First-principles data

We ran r2SCAN on Ba2CaO2F2 (I4/mmm) and found that its ⟨V_Bader⟩(Ba) is 26.3 Å^3, its ⟨V_Bader⟩(Ca) is 10.8 Å^3, its ⟨V_Bader⟩(O) is 15.4 Å^3 and its ⟨V_Bader⟩(F) is 18.6 Å^3.
We ran r2SCAN on Sc3CO2 (#71) and found that its ⟨V_Bader⟩(Sc) is 9.2 Å^3, its ⟨V_Bader⟩(C) is 16.1 Å^3 and its ⟨V_Bader⟩(O) is 12.8 Å^3.